DFT results

linear response in r²SCAN gives AlN$_{5}$Ti$_{4}$ (I4/mmm) (spin-orbit: if heavy) an electron-phonon coupling λ of 0.85.

linear response in r²SCAN predicts that As$_{2}$InSe$_{2}$ (R$\bar{3}$m) (spin-orbit: if heavy) has an electron-phonon coupling λ of 0.65.

linear response in r²SCAN gives Ti2TcRu (Fm-3m) (spin-orbit: if heavy) an electron-phonon coupling λ of 0.31.

linear response in r²SCAN predicts that Nb$_{4}$Zn$_{2}$Zr$_{3}$ (I4/mmm) (spin-orbit: if heavy) has an electron-phonon coupling λ of 0.92.

linear response in r²SCAN gives NNb$_{2}$Zr (P4/nmm) an electron-phonon coupling λ of 1.02.

linear response in r²SCAN gives BNNb$_{2}$ (Cmcm) (spin-orbit: if heavy) an electron-phonon coupling λ of 0.58.

linear response in r²SCAN predicts that InNb$_{6}$Si (Pmna) has an electron-phonon coupling λ of 1.55.

linear response in r²SCAN predicts that S$_{8}$Tm$_{6}$Y (Fm$\bar{3}$m) has an electron-phonon coupling λ of 0.40.

linear response in r²SCAN predicts that AlB$_{2}$Li$_{2}$ (R$\bar{3}$m) (spin-orbit: if heavy) has an electron-phonon coupling λ of 0.78.

linear response in r²SCAN predicts that LiAl7 (Fm-3m) (spin-orbit: if heavy) has an electron-phonon coupling λ of 0.40.

linear response in r²SCAN predicts that C$_{4}$NNb$_{5}$ (P$\bar{3}$m1) has an electron-phonon coupling λ of 0.61.

linear response in r²SCAN gives Sc4ZrP5 (Immm) an electron-phonon coupling λ of 0.20.

linear response in r²SCAN gives C$_{6}$Mo$_{2}$NbTi$_{3}$ (C2/m) an electron-phonon coupling λ of 0.87.

linear response in r²SCAN gives H$_{2}$N$_{6}$Zr$_{7}$ (R$\bar{3}$m) an electron-phonon coupling λ of 0.69.

linear response in PBEsol gives In$_{3}$S$_{4}$ (C2/m) an electron-phonon coupling λ of 0.45.

linear response in r²SCAN predicts that ScTi4N5 (Immm) has an electron-phonon coupling λ of 0.68.